DFT results

r2SCAN on r2SCAN+rVV10 geometries gives a surface O atom (bonded to 3 Hf; 3.2 Å below the adsorbate-free surface's top heavy atom; one of 2 alike) beside intact adsorbed Hf(NEtMe)4 on fluorinated monoclinic HfO2(-111), with 18.3 F per nm² (coverage 0.76 per nm²) (remark: the surface is metastable, as it has a lower form; a bond of the surface opens) an O Bader charge (ground state) of -1.27 e and a q_Bader(O) with the core hole (hole charge included) of -0.77 e.